DFT results

PET-MAD-S 1.6 (machine-learned potential) run on Zn3Cd2HgTe6 (space group P3m1) finished: lowest zone-center optical phonon frequency (negative if imaginary) = 19.74 cm⁻¹
PET-OMAD-S (machine-learned potential) run on In5GaS8 (space group I-4), +2% uniaxial strain along [110], other dimensions held finished: lowest zone-center optical phonon frequency (negative if imaginary) = 32.80 cm⁻¹